| Formula | Symmetry | Case | Method | Remark | Result | lab value |
|---|---|---|---|---|---|---|
| MoSnS4 | P-6m2 | Ta substituting for Sn, 1 in 4 | SevenNet-l3i5+D3(BJ) (machine-learned potential) | - | substitutional energy -2.83 eV | - |
| Mo3W2 | C2/m | (100)-oriented surface, 12.8 Å thick film | PBEsol | - | vacuum work function 4.21 eV | - |
| MoNbS4 | Cm | free-standing 2D crystal, 2-layer stack | PBE+D3(BJ) | doubtful | vacuum work function 5.83 eV | - |
| SnIn2Au2Sb | Amm2 | - | MACE-MPA-0 (machine-learned potential) | - | B0 60 GPa | - |
| TiSiC2 | P63mc | (11-20)-oriented surface, 8.1 Å thick film | PBEsol | - | VBM depth below vacuum 4.33 eV | - |
| TiO2 | Pnma | (001)-oriented surface, 18.1 Å thick film | PET-MAD-S 1.6 (machine-learned potential) | - | E_surf 0.84 J/m2 | TiO2 (rutile, P42/mnm): mean surface energy = 2.2 J/m² (surface enthalpy) |
| SnSSe | P3m1 | sheet, 1 layer | PBE+D3 | doubtful | electron affinity 5.15 eV | - |
| chalcopyrite CuInSe2 | I-42d | (110) surface, 6.1 Å film | HSE06 | - | electron affinity 4.31 eV | CuInSe2 (I-42d): electron affinity = 4.58 eV |
| Mo2Hf2CN | Cmmm | point defect P_{N}, on 1 of 4 sublattice sites | PBEsol | - | lattice parameter a 7.031 Å; cell parameter along the b axis 7.765 Å; cell parameter along the c axis 3.154 Å; average bond length at the dopant site (6 nearest neighbors) 2.351 Å; atomic volume change ΔΩ/Ω0 4.356 % | - |
| CdLi6Cl8 | Fm-3m | - | SevenNet-0+D3(BJ) (machine-learned potential) | - | volume 17.7 Å3/atom | - |
| Zn3Mg2S5 | R3m | point defect Sb_{Mg} (site 2 of 2), on 1 of 8 sublattice sites | r²SCAN | - | total magnetization of the cell 1 μB; maximum local spin moment 0.238 μB | - |
| NbBiLi2O6 | R-3 | point defect Sn_{Nb}, on 1 of 4 sublattice sites | WC | - | calculated largest energy gap near the Fermi level 0.979 eV; calculated HOMO-LUMO energy gap ΔEHL 0.000 eV | - |
| Al6As2PSb3 | P31m | - | PW91 | doubtful: it includes the strain energy of another functional's geometry | Al2AsSb–Al2PSb mixing energy (P3m1 endmembers as reference) -1.200 meV per atom | - |
| SnHfO4 | Cmmm | neutral point defect Sn_{Hf}, -0.75% biaxial strain in the (001) plane ({001} in the parent tetragonal cell), 24-atom supercell | HSE06@PBE | - | calculated largest energy gap near the Fermi level 4.083 eV; calculated HOMO-LUMO energy gap ΔEHL 4.083 eV | - |
| GeSi3O8 | C2 | neutral Si vacancy (site 2 of 2), 24-atom cell, from the pure elements | PBE+D3 | doubtful: it includes the strain energy of another functional's geometry | energy of formation 14.67 eV | - |
| InAlO3 | R3m | (11-20) surface, 8.1 Å film | LDA | doubtful: it includes the strain energy of another functional's geometry | E_surf 1.62 J/m2 | - |